Simulation summary

crystal & symmetry & system & functional & remark & harmonic average of the effective mass of holes over crystal directions [m_0] \\
\hline
HfZr2TiO8 & No. 21 & - & PBEsol & doubtful & 2.764 \\
Ga2AlSbAs2 & No. 8 & - & r2SCAN & - & 0.137 \\
Hf2SnS6 & No. 12 & two-dimensional (2D) nanosheet, 2L & r²SCAN+D3(BJ) & - & 0.433 \\
Li4BaN2 & I41/amd & - & PBE+D4 & - & 2.050 \\
3R-MoSe2 & - & two-dimensional (2D) nanosheet, 2L & rev-vdW-DF2 & - & 1.204 \\
ZrSSe & No. 12 & two-dimensional (2D) nanosheet, 2L & rev-vdW-DF2 & - & 0.213 \\
CdTeMoO6 & P-421m & - & TPSS & doubtful & 1.805 \\
Cd3SSe2 & Cmc21 & - & GLLB-SC & - & 0.342 \\
Ga2CS & R3m & - & PW91 & - & 0.264 \\
ZnZrO3 & No. 161 & - & LDA & doubtful & 2.646 \\
Ag4WO4 & No. 139 & - & PBEsol & doubtful & 0.314 \\
4H-CdI2 & P63mc & sheet, 2 layers & r²SCAN+D3(BJ) & - & 0.647 \\